SevenNet-0 (machine-learned potential) gives TaNbGe (Fmmm, No. 69) (+2% [001] uniaxial strain, lateral dimensions fixed) (remark: without LO-TO splitting) an ω_max(Γ) of 236 1/cm.

rMS-RPBEl gives ordered Sc0.5In0.5ZrN2 (Cmmm, No. 65) an average DOS within approximately ±0.2 eV of the Fermi level of 0.236 states/eV per atom.

HSE06 predicts that LuTl2InCl6 (R3) has a mean atomic volume of 34.6 Å³/atom.

HSE12+SOC gives ordered Ta0.5Nb1.5CAs (P3m1, No. 156) a calculated VBM–CBM gap of 0.00 eV.

r²SCAN+D3(BJ)-ATM gives Ba3Hf2O7 (I4/mmm, No. 139) a total (electronic + ionic) dielectric constant of 29.2.

HSE06 predicts that ordered Sn0.5Ge0.5 (Cm, No. 8) has a mean atomic volume of 28.9 Å³/atom.

MS0 gives Nb5MoC3N3 (P3m1, No. 156) an average DOS within approximately ±0.4 eV of the Fermi level of 0.357 states/eV per atom.

HSE06 gives Lu2Zr2S7 (Fd-3m) a calculated VBM–CBM gap of 1.31 eV.